Compound & Space group & Case & Method & Remark & Result \\
\hline
hydroxylated monoclinic ZrO2(-111), with 2.3 terminal OH, 2.3 bridging OH and 2.3 H2O per nm² & - & Hf atom (in C9H24HfN3; bonded to 3 N, and to 3 O of the surface) of the adsorbed product of the step O-H* + Hf(NEtMe)4 → O-Hf(NEtMe)3* + HNEtMe, coverage 0.75 per nm² & PBEsol ΔSCF on r2SCAN+rVV10 geometries & its lab check passed, but had no case like this; its calibration, in a metal, may not carry over; the product may have lower forms; less sure for a transition metal in a compound & core-level Hf 4f7/2 binding energy (from the vacuum level of the adsorbate-free surface, calibrated to one measured line) 20.15 eV \\
hydrogen interstitial in a-Ga$_{2}$O$_{3}$ & - & site mean & DD-PBE0 + transition-state theory with r2SCAN prefactors & a learned potential made the glass; not checked against measurements; in r2SCAN it would probably ionise first at some sites & log10 of the lowest-barrier hop's rate per second (charge -1, H moves among the metals, at 100 °C) 0.9 \\
cubic silicon carbide (SiC) & F$\bar{4}$3m & copper on the silicon sublattice at the C-core 90° Shockley partial dislocation, Burgers vector 1/6⟨112⟩, line along ⟨110⟩, glide plane (111), core structure: glide set, with the double-period reconstruction, one defect per 12.3 Å of line & r²SCAN & this method missed its lab check in Si & binding energy to the dislocation (positive if they attract, charge 0) 1.62 eV; binding energy to the dislocation (positive if they attract, charge +1) 1.82 eV; binding energy to the dislocation (positive if they attract, charge -1) 1.77 eV \\
TaN & Fm-3m & free-standing 0.22 nm thick (100) film, 1 atomic layer, 300 K, current along [001] & PBEsol on rescaled r2SCAN geometries & not checked against measurements & ballistic conductance per width 5.73 G₀/nm; ballistic conductance per cross-sectional area 2.03 ×10¹⁵ S/m²; ratio to the bulk's ballistic conductance per area 1.35; ratio to the bulk's conductivity (at the same constant relaxation time) 0.820; share of the ballistic conductance in the majority spin channel 52 % \\
amorphous In-Zn mixed oxide with a molar In-to-Zn ratio of 1:2 & - & O atom (bonded to 3 In and 1 Zn; to 4 In without the defect; 3.26 Å from the defect) at interstitial H (charge -1; as H on metal; nearest metals Zn at 1.6 Å, Zn at 1.9 Å, In at 2.2 Å, Zn at 3.0 Å and In at 3.4 Å) & r²SCAN & such values missed their lab check; a learned potential made the glass; usually not the lowest form at this charge & quadrupole coupling C_Q of ¹⁷O 2.21 MHz; field-gradient asymmetry η 0.87 \\
hexagonal molybdenum disulfide (MoS$_{2}$) & P6$_{3}$/mmc & 2H structure, (0001)[1$\bar{1}$00] shear strain applied, other strain components free to relax & r2SCAN+rVV10 & not checked against measurements & engineering shear strain at the peak stress 5.2 % \\
layered hexagonal (held flat) AlN with Mg on 12.5% of the cation sites and Zr on 12.5% of the cation sites, with the dopants confined to every second basal plane & - & stress-free, Al36Mg6Zr6N48 cell & DFT-LDA & not checked against measurements & lattice constant a 3.371 Å; lattice constant c 4.232 Å \\
orthorhombic zirconium disilicide (ZrSi$_{2}$) & Cmcm & diffusion of interstitial nickel, axis convention c < a < b & r²SCAN & - & Bader charge of Ni (in the lowest state) -1.17 e; magnetic moment of Ni (in the lowest state) 0 μB; relaxation volume (in the lowest state) 8.4 Å³; shortest Ni-Si distance (in the lowest state) 2.22 Å \\
atomic O adsorbed on Ru(10-15) precovered with 1.2 dmbd per nm² & - & 1.69 nm² cell, dmbd: 2,3-dimethylbutadiene & rev-vdW-DF2 & this method missed its lab check on clean surfaces & formation energy (against H2O(g) and H2(g)) -0.87 eV \\
cubic platinum dialuminide (PtAl$_{2}$) & Fm$\bar{3}$m & substrate-free layer, 2.29 nm thick, parallel to the (110) plane, at 300 K, for charge transport in the [1$\bar{1}$0] direction in a slab of 11 atomic planes & PBEsol + non-self-consistent spin-orbit coupling on rescaled r2SCAN geometries & not checked against measurements & ballistic conductance per width 18.8 G₀/nm; ballistic conductance per cross-sectional area 0.636 ×10¹⁵ S/m²; ratio to the bulk's ballistic conductance per area 0.743; ratio to the bulk's conductivity (at the same constant relaxation time) 0.534 \\
reaction NiCp(NO)* → Ni(Cp)* + NO* on Al/Ni-terminated NiAl(110) precovered with 4.3 C2H5 per nm² & - & surface cell area 0.94 nm² & rev-vdW-DF2 & this method missed its lab check on clean surfaces' barriers; the barrier may be too high, as the path starts above the reactants' lowest state; the layer rearranges into a higher form than its reference, and a lower one may exist & energy of the transition state relative to the gas-phase reactant -0.87 eV; energy of the transition state less that on the clean surface, both relative to the gas 0.64 eV \\
interstitial Si near the interface of SiO2 on Si(001) (model 3) & - & 5.4 Å into the Si from interface 1, bonded to 4 Si at charge +2, bonded to 4 Si at charge -1 & r²SCAN & one site in one model; one charge is only metastable; the defect moves or rebonds away from this site; the same calculation in HSE06 missed its lab check & transition level above valence band of Si (0/-1) 0.95 eV \\
gas-phase formation of Re(OOH)Cl$_{4}$ and HCl from ReCl$_{5}$ and H$_{2}$O$_{2}$ by protonolysis & - & - & transition-state theory with Eckart tunneling on ωB97M-V//ωB97X-D3(BJ) & this method missed its lab check on rates; strong spin-orbit coupling is left out & log10 of the reaction probability per collision (100 °C, high-pressure limit) -7.1; log10 of the reaction probability per collision (200 °C, high-pressure limit) -6.7; log10 of the reaction probability per collision (300 °C, high-pressure limit) -6.3; log10 of the reaction probability per collision (400 °C, high-pressure limit) -6.1 \\
uncoated wurtzite-phase ZnO (10$\bar{1}$0) & - & ordered monolayer of the thiol C12H23F3S (R-SH → RS* + H*, R = 12,12,12-trifluorododecyl, H* on a surface anion), coverage 2.98 molecules nm⁻², 1 per surface cell & r2SCAN+rVV10 on rev-vdW-DF2 geometries & this kind of calculation missed its lab check; such changes were mostly too negative & change in work function on coating (the step in the vacuum level, with no band bending) -0.50 eV \\
cubic aluminum antimonide (AlSb) & F$\bar{4}$3m & gold incorporated on the aluminum sublattice & HSE & spin-orbit coupling matters here, and is left out; may be too deep; less sure for a partly filled d or f shell & transition level above valence band (0/-1) 0.45 eV; transition level below conduction band (0/-1) 1.31 eV; transition level above valence band (-1/-2) 0.83 eV; transition level below conduction band (-1/-2) 0.92 eV \\
α-cristobalite SiO$_{2}$(101) surface with 4.9 single silanol groups per nm² & - & band of the skeletal bend at CH bonded to two C and Hf (mixed with the bend of CH bonded to two C and Hf; skeletal bend at Hf bonded to 11 C and O; the higher in wavenumber of 2 such; 4 modes per cell) at the reacting site after the step O-H* + HfCp2Me2 → O-Hf(C5H5)2Me* + CH4, cell area 1.6 nm² & rev-vdW-DF2 & not checked against measurements; the product may have lower forms & infrared intensity (per cell, field normal to the surface) 3.7 km/mol \\